r2SCAN run on tetragonal Al2SbAs (space group No. 115), SL with (m, n) = (1, 1) finished: phonon thermal conductivity perpendicular to the c-axis at 300 K = 58.03 W m⁻¹ K⁻¹, c-axis lattice thermal conductivity at 300 K = 49.09 W m⁻¹ K⁻¹